Calculated properties

Mg2Al2Se5 (space group P-3m1, No. 164), Sn on the Al site (Sn_Al), site fraction 1/8
functional: DFT-LDA
remark: doubtful
net μ_spin per cell: 0.500 μ_B
largest on-site spin moment: 0.083 μ_B

Nb2Sn2S7Se (space group P3m1, No. 156), Ga on the Nb site (Ga_Nb) (next to 3 S and 3 Se), site fraction 1/6
functional: PET-MAD-S 1.6 (machine-learned potential)
remark: doubtful: it includes the strain energy of another functional's geometry
ΔE_sub: 2.06 eV

BaMgBiF (space group P4/nmm, No. 129), (100) surface plane, 9.3-Å-thick slab
functional: PBEsol+D3
electron affinity (EA): 1.84 eV

ZrPdSb (space group Pnma)
functional: OFR2
average DOS within approximately ±0.4 eV of the Fermi level: 0.506 states/eV per atom